## bare Ru(0001), reaction HfCp2Me2 → Hf(C5H5)Me2* + C5H5* (HfCp2Me2 = bis(cyclopentadienyl)dimethylhafnium) at a full inhibitor layer of bis(dimethylamino)dimethylsilane (bound by SiMe2(NMe2)2 → SiC6H17N2* + ½ H2; 1.9 per nm²), less one molecule per cell,, 1.57 nm² cell
r2SCAN+rVV10 results
remark: an unconfirmed saddle
d(Hf–C)_TS, shortest of 5 reacting pairs: 3.25 Å
longest reacting Hf–C distance at the TS (of 5): 4.46 Å
d(Hf–Ru) of the reacting pair at the TS: 3.84 Å
d(C–Ru) of the reacting pair at the TS: 2.50 Å